PtPdSi (space group C2/m), (100) surface, 6.5 Å film | r2SCAN (remark: doubtful: it includes the strain energy of another functional's geometry) | surface energy σ: 1.2 J/m²
fluorite-type cobalt disilicide(110) slab, 3.8 Å thin film | PBEsol | surface energy σ: 1.9 J/m²
CoNiAl2 (space group P4/mmm), (110) surface, 6.0 Å film | EAM (force field) | surface energy σ: 2.5 J/m²
HfNi4As2(001) slab (space group P4_2/mnm), 7.5 Å thin film | PET-OMat-S (machine-learned potential) | surface energy σ: 1.5 J/m²